orthorhombic Pb4SSe2Te in Pmm2 / rev-vdW-DF2 / maximum first-shell Pb–neighbour separation r_max 3.320 Å
monoclinic lead lanthanum niobium oxide (Pb2LaNbO6) in C2/m, under biaxial strain of +0.5% in the (010) plane / DFT-PBE / maximum first-shell Pb–neighbour separation r_max 2.565 Å / lattice strain perpendicular to the (010) planes -0.386 %